DFT results

DD-RSH-CAM predicts that Er incorporated on the Mo sublattice in hexagonal molybdenum(IV) telluride (remark: this charge state isn't settled) has a shortest Er–Te bond length, q = 0 of 2.91 angstrom, an erbium displacement from the lattice site in the 0 charge state of 0.01 angstrom, a shortest Er–Te bond length, q = -1 of 2.91 angstrom, an erbium displacement from the lattice site in the -1 charge state of 0.05 angstrom, a shortest Er–Te bond length, q = -2 of 2.91 angstrom and an erbium displacement from the lattice site in the -2 charge state of 0.04 angstrom.